crystal & system & theory & remark & result \\
\hline
a-Al$_{2}$O$_{3}$ (7.2 OH/nm²) & reaction Mo(MeCp)(CO)2(NO) → Mo(MeCp)(CO)(NO)* + CO (Mo(MeCp)(CO)2(NO) = dicarbonyl(methylcyclopentadienyl)(nitrosyl)molybdenum) at a full inhibitor layer of acetylacetone (enol) (bound by Hacac + OH* → C5H7O2* + H2O; 3.6 per nm²), less one molecule per cell,, 1.11 nm² periodic slab model & rev-vdW-DF2//r2SCAN+rVV10 & not checked against measurements; one patch of a glass that a learned potential made; the slab has a lower form & apparent activation energy relative to the separated reactants 1.69 eV; activation energy from the adsorbed state 2.27 eV; E$_{TS}$(inhibited) − E$_{TS}$(uninhibited), each at its best site 1.35 eV; energy of the adsorbed products relative to the separated reactants 1.49 eV; reaction energy including product desorption, relative to the separated reactants 1.62 eV \\
a-SiO$_{2}$ (4.1 OH/nm²) & reaction O-H* + Hf(NMe2)4 → O-Hf(NMe2)3* + HNMe2 (Hf(NMe2)4 = tetrakis(dimethylamido)hafnium) at a full inhibitor layer of butylphosphonic acid (bound by BuPO3H2 + OH* → PC4H10O3* + H2O; 3.4 per nm²), 1.45 nm² periodic slab model & ωB97M-V//r2SCAN+rVV10 & not checked against measurements; from a constrained structure, not a true saddle; one patch of a glass that a learned potential made; the slab has a lower form & apparent activation energy relative to the separated reactants 3.51 eV; activation energy from the adsorbed state 4.41 eV \\
bare Ru(0001) & reaction [C5H5N]* + Ru(chd)(CO)3 → [C5H5N]Ru(chd)(CO)2* + CO (Ru(chd)(CO)3 = tricarbonyl(1,3-cyclohexadiene)ruthenium) at a full inhibitor layer of pyridine (bound by pyridine → pyridine*; 2.5 per nm²), 1.57 nm² cell & rev-vdW-DF2//r2SCAN+rVV10 & not checked against measurements & apparent activation energy relative to the separated reactants 1.11 eV; activation energy from the adsorbed state 1.69 eV; energy of the adsorbed products relative to the separated reactants 0.70 eV; reaction energy including product desorption, relative to the separated reactants 0.81 eV \\
a-HfO$_{2}$ (6.7 OH/nm²) & reaction O-H* + HfI4 → O-HfI3* + HI at a full inhibitor layer of acetylacetone (enol) (bound by Hacac + OH* → C5H7O2* + H2O; 3.3 per nm²), less one molecule per cell,, 1.19 nm² periodic slab model & r2SCAN+rVV10 & not checked against measurements; an unconfirmed saddle; one patch of a glass that a learned potential made & apparent activation energy relative to the separated reactants -0.14 eV; activation energy from the adsorbed state 1.24 eV; E$_{TS}$(inhibited) − E$_{TS}$(uninhibited), each at its best site 2.00 eV \\